Calculated properties

Q: What does DFT-PBEsol give for TiHfO4 (No. 65) (1/1 superlattice)?
A: The volumetric mass density is 7.087 g/cc, the mean nearest-neighbor separation is 1.982 Å, the cell parameter a is 6.616 Å, the b-axis lattice constant is 6.665 Å, the cell length c is 3.086 Å and the average bond length from Ti to its 6 closest atoms is 1.976 Å.
Experimentally, TiHfO4 (Pbcn) has a density of 7.21 g/cm³.

Q: What does DFT-PBE give for SnCu4Mg2Si (No. 164) (2/2 superlattice)?
A: The volumetric mass density is 5.925 g/cc, the mean nearest-neighbor separation is 2.470 Å, the cell parameter a is 4.428 Å, the cell length c is 14.84 Å, the average bond length from Sn to its 14 closest atoms is 2.990 Å and the average bond length from Si to its 14 closest atoms is 2.861 Å.